formula & space group & case & method & remark & result \\
\hline
Mn3Si & P6_3/mmc, No. 194 & - & SevenNet-0 (machine-learned potential) & not the ground state & lowest Γ-point phonon frequency excluding acoustic modes (imaginary reported as negative) -26.29 1/cm \\
GaAlIn2S4 & C2, No. 5 & - & PBE0 & doubtful: it includes the strain energy of another functional's geometry & ΔE_mix vs. C2 InAlS2 and C2 InGaS2 0.363 meV atom⁻¹ \\
AgSr2LiO4 & P4/mmm, No. 123 & +3% uniaxial strain along [001] & AM05 & without LO-TO splitting & ω_max(Γ) 575 1/cm \\
HgSrSi & P6_3/mmc, No. 194 & +2.4% uniaxial strain along [0001] & DFT-LDA & doubtful: the k-mesh, or the interpolation on it, may be too coarse & uniaxial normal stress (compression negative) 0.999 GPa \\
Al5N2P2As & Imm2 & - & r2SCAN meta-GGA & - & lowest Γ-point phonon frequency excluding acoustic modes (imaginary reported as negative) 96.14 1/cm; ε_∞ (isotropic average) 7.104; directionally averaged long-wavelength refractive index 2.665 \\
Zn2PdNiAs2 & P-4m2, No. 115 & +1.5% uniaxial strain along [100] & HSE06 hybrid DFT & - & average volume per atom 16.2 Å³ per atom \\
CuAsSe & P-3m1, No. 164 & - & DFT-LDA & - & calculated E_gap 0.00 eV \\
Ca2SbH & P4/nmm, No. 129 & - & DFT-LDA & doubtful: the gap is so narrow that the bands may be inverted & harmonic mean of the directional hole effective masses 0.403 m_e \\
GaRuMg & Pmmm, No. 47 & - & PET-OMat-S (machine-learned potential) & without LO-TO splitting & ω_max(Γ) 309 1/cm \\
Na2CdO2 & I4/mmm & - & DFT (PBEsol) & - & E_f -1.15 eV/atom \\
Zr2InN & P63/mmc & - & r2SCAN+rVV10 & - & near-Fermi-level density of states (DOS, window half-width ≈ 0.2 eV) 0.398 states/eV per atom \\
InKSi & P-6m2, No. 187 & - & DFT (PBEsol) & - & Voigt–Reuss–Hill shear modulus 18.95 GPa; VRH-averaged elastic modulus E 46.67 GPa; elastic stiffness c11 96.27 GPa; elastic stiffness c12 32.22 GPa; elastic stiffness c13 3.64 GPa; elastic stiffness c33 34.17 GPa \\
LaNaSeS & C2/m, No. 12 & - & mBEEF & - & ΔE_mix vs. R-3m NaLaSe2 and R-3m NaLaS2 6.898 meV atom⁻¹ \\
LaHf2CoIr & Cmcm & - & r2SCAN meta-GGA & - & mass density 11.79 g/cm³; nearest-neighbor distance averaged over all atoms 2.685 Å; unit cell dimension a 6.320 Å; cell parameter along the b axis 10.56 Å; c-axis length 6.309 Å; average Hf-site bond length (4 nearest neighbors) 2.641 Å \\
ZnCd2Se3 & I-4m2, No. 119 & - & DFT (PBEsol) & - & average volume per atom 26.2 Å³ per atom \\
VHf3P4 & P3m1, No. 156 & - & PBEsol+DMFT & - & largest long-lived d-shell local moment in the paramagnetic state 1.132 μB; largest instantaneous d-shell magnetic moment 2.151 μB; m*/m_band 1.913 \\
AuCuCs2O4 & Amm2, No. 38 & - & DD-r2SCANH & - & calculated smallest direct gap 4.371 eV \\
Ga3PtY2 & Cm, No. 8 & - & DFT (PBEsol) & - & unit cell dimension a 10.19 Å; cell parameter along the b axis 4.384 Å; c-axis length 7.026 Å; mass density 8.328 g/cm³; nearest-neighbor distance averaged over all atoms 2.692 Å; conventional-cell β 132.3 degrees \\
W2NbCN2 & Amm2, No. 38 & - & DFT (PBEsol) & - & E_f -0.54 eV/atom \\
HgAg2GeS4 & I-42m, No. 121 & -3% biaxial strain in the (001) plane, other dimensions held & DFT (PBEsol) & without LO-TO splitting & ω_max(Γ) 400 1/cm \\
BaSbAsO6 & P312 & at 16 GPa & DFT-LDA & without LO-TO splitting & ω_max(Γ) 761 1/cm \\
CaKP & P-62m, No. 189 & - & r2SCAN meta-GGA & - & average volume per atom 28.0 Å³ per atom \\
Bi2PtPdSr2 & Pc, No. 7 & - & HSE06 hybrid DFT & without LO-TO splitting & ω_max(Γ) 168 1/cm \\
InScS2 & R-3m, No. 166 & - & r2SCAN meta-GGA & - & average volume per atom 22.7 Å³ per atom \\
Cd7S5Te2 & R3m, No. 160 & - & r2SCAN meta-GGA & - & E_f -0.71 eV/atom \\
ZnNiY2Si2 & Pmm2, No. 25 & at 10 GPa & HSE06 hybrid DFT & - & average volume per atom 17.0 Å³ per atom \\
AuLaO & P4/nmm, No. 129 & - & r2SCAN meta-GGA & - & unit cell dimension a 4.050 Å; c-axis length 7.564 Å; mass density 9.421 g/cm³; nearest-neighbor distance averaged over all atoms 2.630 Å \\
CaBaS2 & P6_3/mmc, No. 194 & - & HSE06 hybrid DFT & - & calculated E_gap 3.02 eV \\
Bi4Pt4Ti2Hf & I-42m, No. 121 & - & DFT (PBEsol) & without LO-TO splitting & ω_max(Γ) 227 1/cm \\
RhAg2CsF6 & R-3, No. 148 & - & MS2 & doubtful & harmonic mean of the directional hole effective masses 6.582 m_e \\
Ga2Li2Se3S & C2, No. 5 & - & SevenNet-l3i5+D3(BJ) (machine-learned potential) & - & B_0 40 GPa \\
GaIrHfMg & F-43m, No. 216 & - & PET-OMAD-S (machine-learned potential) & - & highest zone-center phonon frequency of the computed cell 312.8 1/cm \\